{"formula": "α-cristobalite SiO₂(101) with a single-silanol density of 4.9 nm⁻²", "case": "band of the bend of CH bonded to two C and Hf (the 2nd highest in wavenumber of 6 such; one mode per cell) at the reacting site after the step O-H* + HfCp(NMe2)3 → O-Hf(C5H5)(NMe2)2* + HNMe2, A_cell = 1.6 nm²", "xc": "GGA-PBEsol", "remark": "not checked against measurements; the product may have lower forms; rough, from few k-points", "in-plane infrared intensity I_x + I_y per cell [km/mol]": 0.1}
{"formula": "otherwise H-covered Si(110)", "case": "band of the antisymmetric C-H stretch of CH3 bonded to Si (2 modes per cell) at the reacting site before the step SiH2CH3* → SiH* + CH4(g) (at two bonded surface atoms (Si-SiH2CH3 and Si-H)), 1.3 nm² cell", "xc": "r²SCAN+rVV10", "remark": "not checked against measurements; this method's intensities are noisy on Si and Ge, and weak ones by twofold or more", "infrared band strength per cell for out-of-plane polarisation [km/mol]": 2.4}